## rocksalt BeO, stress-free, space group Fm-3m
DFT (PBEsol) results
remark: not checked against measurements; the rock-salt cell is probably only metastable
lowest optical phonon frequency ω(Γ) for the 16-atom cell with no LO-TO correction: 130 cm-1
frequency of the highest zone-center optical mode (16 atoms per cell, no LO/TO splitting): 952 cm-1

## rutile-type TiO₂–SiO₂ superlattice with (110) interfaces, 3 and 1 cation planes in turn, stress-free, space group Pmma
DFT (PBEsol) results
remark: not checked against measurements; functionals give different space groups
lowest optical phonon frequency ω(Γ) for the 48-atom cell with no LO-TO correction: 27 cm-1
frequency of the highest zone-center optical mode (48 atoms per cell, no LO/TO splitting): 840 cm-1

## perovskite SrTiO₃ with 1 Ti replaced by Ge in a supercell of 8 formula units, stress-free, space group R3
DFT (PBEsol) results
remark: not checked against measurements; its symmetry isn't settled
lowest optical phonon frequency ω(Γ) for the 40-atom cell with no LO-TO correction: 19 cm-1
frequency of the highest zone-center optical mode (40 atoms per cell, no LO/TO splitting): 823 cm-1

## rutile TiO₂ supercell (8 formula units) containing 2 interstitial H plus 2 Ga substituting for Ti, lowest arrangement found, stress-free, space group P1
DFT (PBEsol) results
remark: not checked against measurements
lowest optical phonon frequency ω(Γ) for the 26-atom cell with no LO-TO correction: 90 cm-1
frequency of the highest zone-center optical mode (26 atoms per cell, no LO/TO splitting): 3162 cm-1

## (Y, P) co-doped rutile TiO₂ with 1 Y and 1 P on Ti sites in 8 formula units, lowest arrangement found, stress-free, space group P1
DFT (PBEsol) results
remark: not checked against measurements
lowest optical phonon frequency ω(Γ) for the 24-atom cell with no LO-TO correction: 69 cm-1
frequency of the highest zone-center optical mode (24 atoms per cell, no LO/TO splitting): 1047 cm-1

## perovskite SrTiO3 with 4 Ba for Sr in 8 formula units, one quasi-random cell, (001) film at -3% biaxial strain, space group P42mc
DFT (PBEsol) results
remark: not checked against measurements; for one orientation of the dopants
lowest optical phonon frequency ω(Γ) for the 40-atom cell with no LO-TO correction: 82 cm-1
frequency of the highest zone-center optical mode (40 atoms per cell, no LO/TO splitting): 833 cm-1

## 12-formula-unit anatase TiO₂ cell containing 2 B_Ti and 1 oxygen vacancy (V_O), lowest arrangement found, stress-free, space group P1
DFT (PBEsol) results
remark: not checked against measurements
lowest optical phonon frequency ω(Γ) for the 35-atom cell with no LO-TO correction: 89 cm-1
frequency of the highest zone-center optical mode (35 atoms per cell, no LO/TO splitting): 1352 cm-1

## rutile TiO2 with 2 In for Ti and 1 Mo for Ti in 8 formula units, lowest arrangement found, stress-free, space group Imm2
DFT (PBEsol) results
remark: not checked against measurements
lowest optical phonon frequency ω(Γ) for the 24-atom cell with no LO-TO correction: 68 cm-1
frequency of the highest zone-center optical mode (24 atoms per cell, no LO/TO splitting): 865 cm-1

## (La, Mo) co-doped rutile TiO₂ with 2 La and 1 Mo on Ti sites in 8 formula units, lowest arrangement found, stress-free, space group P1
DFT (PBEsol) results
remark: not checked against measurements; the rutile cell is partly reconstructed
lowest optical phonon frequency ω(Γ) for the 24-atom cell with no LO-TO correction: 73 cm-1
frequency of the highest zone-center optical mode (24 atoms per cell, no LO/TO splitting): 868 cm-1

## a (110) superlattice of rutile TiO2 and GeO2, 2 and 2 cation planes in turn, stress-free, space group Pmma
DFT (PBEsol) results
remark: not checked against measurements
lowest optical phonon frequency ω(Γ) for the 48-atom cell with no LO-TO correction: 40 cm-1
frequency of the highest zone-center optical mode (48 atoms per cell, no LO/TO splitting): 821 cm-1

## rutile-type TiO₂–HfO₂ superlattice with (100) interfaces, 2 and 2 cation planes in turn, stress-free, space group Pc
DFT (PBEsol) results
remark: not checked against measurements
lowest optical phonon frequency ω(Γ) for the 24-atom cell with no LO-TO correction: 76 cm-1
frequency of the highest zone-center optical mode (24 atoms per cell, no LO/TO splitting): 813 cm-1

## anatase TiO₂:Pb,H (1 Pb replacing Ti, 2 interstitial H, 8-formula-unit cell), lowest arrangement found, stress-free, space group P2
DFT (PBEsol) results
remark: not checked against measurements
lowest optical phonon frequency ω(Γ) for the 26-atom cell with no LO-TO correction: 53 cm-1
frequency of the highest zone-center optical mode (26 atoms per cell, no LO/TO splitting): 3284 cm-1

## Pb-doped rutile TiO₂ with 1 Pb replacing Ti and 1 O vacancy per 16 formula units, lowest arrangement found, stress-free, space group Cm
DFT (PBEsol) results
remark: not checked against measurements; the rutile cell is partly reconstructed; the rutile cell can't hold a distortion that may lower it
lowest optical phonon frequency ω(Γ) for the 47-atom cell with no LO-TO correction: 61 cm-1
frequency of the highest zone-center optical mode (47 atoms per cell, no LO/TO splitting): 843 cm-1

## TiO₂ (rutile), (101) film strained 50% of the way to the lattice of MoO2, space group P1
DFT (PBEsol) results
remark: not checked against measurements
lowest optical phonon frequency ω(Γ) for the 24-atom cell with no LO-TO correction: 20 cm-1
frequency of the highest zone-center optical mode (24 atoms per cell, no LO/TO splitting): 774 cm-1

## perovskite SrTiO₃ with 4 Sr replaced by Ca in a supercell of 8 formula units, one quasi-random cell, (110) film at 0% biaxial strain, space group Pm
DFT (PBEsol) results
remark: not checked against measurements; for one orientation of the dopants
lowest optical phonon frequency ω(Γ) for the 40-atom cell with no LO-TO correction: 40 cm-1
frequency of the highest zone-center optical mode (40 atoms per cell, no LO/TO splitting): 811 cm-1

## rutile-structured TiO₂ with Ti-site Ge substitution (5 in 8 f.u.), one quasi-random cell, stress-free, space group Immm
DFT (PBEsol) results
remark: not checked against measurements
lowest optical phonon frequency ω(Γ) for the 24-atom cell with no LO-TO correction: 61 cm-1
frequency of the highest zone-center optical mode (24 atoms per cell, no LO/TO splitting): 821 cm-1